Simulation summary

Calculations on GeSi3O8 [P321] (P321 order with 50% unlike pairs) with r²SCAN yield a theoretical band gap of 5.4 eV.
Calculations on ordered W0.5Mo0.5S2 [P-6m2, No. 187] (ε_biax = -1.5% in the (0001) plane) with GFN1-xTB (tight binding) (remark: doubtful: it relaxed to a cell whose proportions differ from the given one's by over 8%) yield a volume of 17 Å³/atom.